formula & symmetry & system & functional & remark & result \\
\hline
N$_2$RuZr & No. 166 & (11$\bar{2}$0) surface plane, 6.6 Å thick film & DFT-PBE & - & surface energy σ 2.55 J m-2 \\
ordered HfSTe$_{0.75}$Se$_{0.25}$ & No. 1 & - & r2SCAN+D3(BJ) & - & mean nearest-neighbour (NN) distance of tellurium for a coordination number of 3 2.887 Å \\
ordered MoAs$_{0.5}$P$_{0.5}$ & No. 31 & - & DFT-PBE & - & electronic DOS in a window of about ±0.2 eV centered on the Fermi energy 0.565 states/eV per atom; G$_H$ 97.34 GPa; E$_{Hill}$ 248.0 GPa; Hill-averaged Poisson ratio 0.274; v$_L$ (polycrystal) 6.266 km/s; v$_t$ (polycrystal) 3.497 km/s \\
WSTe & P63mc & sheet, 2 layers & DFT-r2SCAN & doubtful: the gap is so narrow that the bands may be crossed or inverted & theoretical E$_g$^dir 0.563 eV \\